DFT results

Calculations on Ru2Nb2TaN5 (P3m1) with DFT (r2SCAN) yield a formation energy of -0.4 eV per atom.